WNb in Imma
functional: r2SCAN
smallest principal value of the plasma frequency tensor: 6.16 eV
maximum directional plasma frequency ωp,max: 7.64 eV
root-mean-square band velocity at EF: 7.52 10⁵ m/s
resistivity × mean free path (ρλ): 7.9 10⁻¹⁶ Ω m²
resistivity–mean free path product along the most favorable axis: 6.7 10⁻¹⁶ Ω m²
ρλ along the worst axis: 10.0 10⁻¹⁶ Ω m²

RhRbAs in P4/nmm
functional: r²SCAN+rVV10
smallest principal value of the plasma frequency tensor: 1.08 eV
maximum directional plasma frequency ωp,max: 3.45 eV
root-mean-square band velocity at EF: 4.12 10⁵ m/s
resistivity × mean free path (ρλ): 25.6 10⁻¹⁶ Ω m²
resistivity–mean free path product along the most favorable axis: 18.0 10⁻¹⁶ Ω m²
ρλ along the worst axis: 163.8 10⁻¹⁶ Ω m²

Mo2Ta5B4C4 in Immm
functional: PBEsol
smallest principal value of the plasma frequency tensor: 2.37 eV
maximum directional plasma frequency ωp,max: 5.11 eV
root-mean-square band velocity at EF: 4.89 10⁵ m/s
resistivity × mean free path (ρλ): 14.3 10⁻¹⁶ Ω m²
resistivity–mean free path product along the most favorable axis: 10.7 10⁻¹⁶ Ω m²
ρλ along the worst axis: 38.0 10⁻¹⁶ Ω m²

Ni3P in R3
functional: PBEsol
smallest principal value of the plasma frequency tensor: 2.18 eV
maximum directional plasma frequency ωp,max: 2.32 eV
root-mean-square band velocity at EF: 1.89 10⁵ m/s
resistivity × mean free path (ρλ): 19.3 10⁻¹⁶ Ω m²
resistivity–mean free path product along the most favorable axis: 18.9 10⁻¹⁶ Ω m²
ρλ along the worst axis: 20.1 10⁻¹⁶ Ω m²